With r2SCAN, we obtain for PtCu3Ag2 (P-3m1) (on the lattice of NiCu3Ag2) a density of states N(E) averaged over approximately E<sub>F</sub> ± 0.2 eV of 0.302 states/eV per atom.

Calculations on D022 VAl<sub>3</sub> ((110) plane strained biaxially by -0.5%) with r2SCAN-L yield a density of states N(E) averaged over approximately E<sub>F</sub> ± 0.2 eV of 0.230 states/eV per atom, an average Fermi velocity of 1.986 10⁵ m/s, a ΔE vs. the undeformed cell of 0.852 meV/atom and a direction-averaged in-plane stress σ<sub>ip</sub> (positive for tension) of -1.764 GPa.

With MS0, we obtain for rhombohedral ZnNi (#166) a density of states N(E) averaged over approximately E<sub>F</sub> ± 0.2 eV of 0.665 states/eV per atom.

With HSE06, we obtain for Sr2AuSi (Amm2) a density of states N(E) averaged over approximately E<sub>F</sub> ± 0.2 eV of 0.463 states/eV per atom and an average Fermi velocity of 4.237 10⁵ m/s.

With r2SCAN, we obtain for orthorhombic TiPt<sub>4</sub>Al (#65) ((001) plane strained biaxially by +1%) a density of states N(E) averaged over approximately E<sub>F</sub> ± 0.2 eV of 0.406 states/eV per atom, a ΔE vs. the undeformed cell of 1.728 meV/atom and a direction-averaged in-plane stress σ<sub>ip</sub> (positive for tension) of 1.727 GPa.

With HISS, we obtain for B2 RhIn a density of states N(E) averaged over approximately E<sub>F</sub> ± 0.2 eV of 0.397 states/eV per atom and an average Fermi velocity of 5.397 10⁵ m/s.

Calculations on orthorhombic ordered Hf<sub>0.5</sub>Zr<sub>0.5</sub>Ni<sub>2</sub>B<sub>2</sub> (#65) with LDA (VWN) yield a density of states N(E) averaged over approximately E<sub>F</sub> ± 0.2 eV of 0.548 states/eV per atom.

Calculations on tetragonal Zn<sub>2</sub>ScPd<sub>3</sub> (#123) with BEEF-vdW yield a density of states N(E) averaged over approximately E<sub>F</sub> ± 0.2 eV of 0.331 states/eV per atom.